CeCo3P2 (Pmm2) by r2SCAN (remark: the magnetic order is undecided) -> magnetic moment 0.26 μ_B/atom